Computed values

At the HSE06 hybrid DFT level, an O vacancy with added 2 F near the interface of amorphous SiO2 on amorphous InGaZnO4 (model 2) (0.5 Å into the amorphous InGaZnO4 from interface 2) (remark: one site in one model; the defect moves or rebonds away from this site; a lower structure may be missing; not checked against measurements) shows a ΔE of the passivation reaction with F2 molecules as reference, EF = midgap of a-InGaZnO4 (ΔE < 0 exothermic) of -4.80 eV and a passivation reaction energy using 2 HF as the source and giving off H2 (negative for exothermic), with EF at mid-gap of amorphous InGaZnO4 of 1.01 eV. At the HSE06 hybrid DFT level, C_O + F near the interface of amorphous Al2O3 on amorphous InGaZnO4 (at a depth of 1.2 Å in amorphous InGaZnO4 from interface 1) (remark: one site in one model; includes a wider rearrangement of the stack; a nearby site is lower; a lower state of another sort isn't counted; not checked against measurements) shows a ΔE of the passivation reaction with F2 molecules as reference, EF = midgap of a-InGaZnO4 (ΔE < 0 exothermic) of -1.65 eV and an E_reaction (passivation by HF, −1/2 H2) at EF = E_midgap of a-InGaZnO4, negative for exothermic of 1.26 eV.